Calculated properties

Formula, Case, Method, Result
gas-phase ligand exchange Ru(acac)2(CO)2 + Al(CH3)3 → Ru(acac)(CH3)(CO)2 + Al(acac)(CH3)2, acac: acetylacetonate, ωB97X-D3(BJ), Ru-C distance (new bond in the first product) 2.05 Å; Ru-C Mayer bond order (new bond in the first product) 1.11; Hirshfeld charge on the Ru in the first product 0.41 e; Al-O distance (new bond in the second product) 1.85 Å; Al-O Mayer bond order (new bond in the second product) 1.34; Hirshfeld charge on the Al in the second product 0.50 e
transition state of the gas-phase reaction Ru(C2H5)Cp(CO)2 + Si(O)(OSiH3)2 → Ru(OSi(OSiH3)2(CH2CH3))Cp(CO)2, "singlet path, step 1 of 2; second reactant: a molecular model of a silanone, which is an Si=O; surface modeled: silica", ωB97X-D3(BJ), Ru-C distance (bond that the reaction breaks) 2.20 Å; Ru-C Mayer bond order (bond that the reaction breaks) 0.69; Ru-O distance (bond that the reaction forms) 3.23 Å; Ru-O Mayer bond order (bond that the reaction forms) 0.04; Si-C distance (bond that the reaction forms) 2.31 Å; Si-C Mayer bond order (bond that the reaction forms) 0.30